Computed values

crystal, space group, functional, bulk modulus K [GPa]
CaLaCo4P4, P4/mmm, SevenNet-0 (machine-learned potential), 89
V2CuGa, P2_1/m, PBEsol, 163
Au2Ag7, P-31m, MACE-MPA-0 (machine-learned potential), 91
Ba4Pd8As4BiSb3, Amm2, PET-OMat-S (machine-learned potential), 67
Hf3Fe, Cmcm, SevenNet-0 (machine-learned potential), 96
BeZnTeS, Cm, r2SCAN, 68
HfVO4, P2/c, MACE-MPA-0 (machine-learned potential), 161
Ni2AuIn, I-4m2, PBEsol, 168